Simulation summary

polar orthorhombic (Pca21) HfO$_2$ with Al on 6.25% of the cation sites and compensating vacancies on 1.56% of the O sites, (111) thin film, in-plane biaxial strain -1%, one Hf$_{30}$Al$_2$O$_{63}$ quasirandom supercell, homogeneous ferroelectric switching along the polar/spacer layer-exchange path by r2SCAN+rVV10 (remark: this method missed its lab check; another path to the same state is lower; real films switch at far lower fields) -> intrinsic coercive field for forward switching, from the steepest slope of the energy path 10.1 MV/cm, backward-switching intrinsic E$_c$, from the steepest gradient of the energy–polarization path 8.6 MV/cm
amorphous In-Ga-Zn oxide (In:Ga:Zn = 2:3:1), In atom (bonded to 5 O and 1 H; to 6 O without the defect; 1.89 Å from the defect) at an O vacancy holding one H (charge +1; as H on metal; the missing O was bonded to 2 In and 1 Ga; nearest metals Ga at 1.7 Å, In at 2.1 Å, In at 3.3 Å, In at 3.5 Å and Ga at 3.6 Å) by r2SCAN meta-GGA (remark: not checked against measurements; a learned potential made the glass; without the cell's charged background, about 0.2 eV higher per unit of positive charge; with the core hole its sign may differ) -> In 1s XPS binding energy shift (initial-state approximation) referenced to the mean of all In sites in the defect-free film 0.20 eV, In 1s binding energy shift in the initial-state approximation, relative to the same atom without the defect 0.32 eV
HfCp2Me2 adsorbed on Ru(0001), with a quarter layer of O in hcp hollows (2×2), coverage 0.99 per nm², intact by r2SCAN+rVV10 (remark: not checked against measurements; at best metastable, as a reacted form is lower in r2SCAN+rVV10) -> binding energy to the surface (negative if bound) -1.74 eV
pristine Mo(110), ordered monolayer of the phosphonic acid C6H6F9O3P (R-PO(OH)2 → RPO3H* + ½ H2, R = 1H,1H,2H,2H-perfluorohexyl), surface density 2.38 molecules per nm², 1 in each cell by rev-vdW-DF2 (remark: this kind of calculation missed its lab check; such tilts were far too large) -> θ$_{tilt}$ of the chains (vs surface normal) 65 degrees